Compound & System & Functional & Remark & Electric quadrupole coupling constant C_Q of the O-17 nucleus [MHz] & Quadrupolar asymmetry parameter ηQ \\
\hline
low-density a-InGaZnO4 model with ρ = 5.53 g·cm⁻³ & O atom (bonded to 2 In and 1 Zn; 2.43 Å from the defect) at interstitial H (charge -1; as a hydroxyl; nearest metals Zn at 2.3 Å, In at 2.5 Å, In at 2.6 Å, In at 3.0 Å and Ga at 3.5 Å) & DFT-r2SCAN & such values missed their lab check; a learned potential made the glass; metals trap two of the electrons, and in HSE06 such forms are almost never as stable as charge +1; includes a lasting rearrangement of the glass; the sign means little, as η is near 1 & -4.70 & 0.90 \\